Calculated properties

formula & space group & case & method & result & lab value \\
\hline
In5Ni2Zr4 & No. 10 & - & DFT-r2SCAN & bulk modulus K 101 GPa & - \\
KLiFe2Si4O12 & C2/m & - & r²SCAN+U & bulk modulus K 78 GPa & - \\
AgIr2P2Cl & No. 139 & - & DFT-r2SCAN & ρ_calc 8.41 g cm⁻³; decomposition energy (negative if stable) 94 meV/atom; E_coh 4.75 eV atom⁻¹; Fermi-level density of states 0.30 per eV per atom & - \\
CoTeSe & No. 29 & - & DFT-r2SCAN & ρ_calc 7.62 g cm⁻³; decomposition energy (negative if stable) 27 meV/atom; E_coh 3.40 eV atom⁻¹; Fermi-level density of states 0.29 per eV per atom & - \\
Sn3As2 & No. 166 & - & r²SCAN+rVV10 & E_f -0.06 eV atom⁻¹ & - \\
Ga2S3 & I-42d & - & DD-RSH-CAM with spin-orbit coupling & theoretical band gap 3.23 eV & Ga2S3 (Cc): band gap 3.2 eV \\
Sn2Th3Sr4As8 & No. 166 & - & r²SCAN+rVV10 & bulk modulus K 58 GPa & - \\
HoErOs4 & P63mc & (21-30) surface & r²SCAN+rVV10 & surface energy γ 2.79 J m⁻² & - \\